Calculations on the aqueous cleavage of the Si-N bond of Si(NH2)2(OH)-NHSiH3 (a cluster model of silicon nitride) by HF (6 further explicit waters, etchant at 1 mol/L, associative path) with LC-ωPBE-D3(BJ)/SMD//B3LYP-D4 (remark: this method missed its lab check) yield a ΔG$_{TS7}$ relative to the separated reactants, Si-N cleavage, 25 °C of -22.7 kJ mol⁻¹ and a ΔG of the product complex vs. separated reactants (25 °C) of -63.3 kJ mol⁻¹.